Simulation summary

We ran LDA on LaRu2AsP [#107] and found that its energy of formation is -0.93 eV per atom.

We ran PET-OMat-S (machine-learned potential) on Zr3TiZn2N2 [#6] and found that its energy of formation is -1.02 eV per atom.

We ran r²SCAN on B6P5N [P-62m] (remark: doubtful: it includes the strain energy of another functional's geometry) and found that its energy of formation is -0.14 eV per atom.

When Ba3La2Y2O9 [#146] is calculated with r²SCAN+D3(BJ), the hole mass (harmonic mean over directions) is 1.367 m_e.

When Pd2CdZn6 [#189] is calculated with HSE06, the calculated band gap is 0.00 eV.

We ran PBEsol on HSE06 bands+SOC on InAl2NP2 [#44] (under biaxial strain of +3% in the (001) plane) and found that its electron mobility at 300 K (mean over directions) is 958.1 cm²/(V s), its electron mobility at 300 K (in the strained plane, on average) is 829.9 cm²/(V s), its electron mobility at 300 K (normal to the strained plane) is 1215 cm²/(V s), its hole mobility at 300 K (mean over directions) is 127.3 cm²/(V s), its hole mobility at 300 K (in the strained plane, on average) is 147.6 cm²/(V s) and its hole mobility at 300 K (normal to the strained plane) is 86.54 cm²/(V s).

We ran GGA-PBEsol on YCdInO4 [#160] and found that its mean electron mass is 0.20 electron masses.

We ran SevenNet-0 (machine-learned potential) on VCo3 [#221] (remark: without LO-TO splitting) and found that its top optical phonon is 240 cm⁻¹.